First-principles data

At the r²SCAN+U level, orthorhombic bismuth manganite shows an isochoric specific heat at 298 K of 0.334 J/(g K).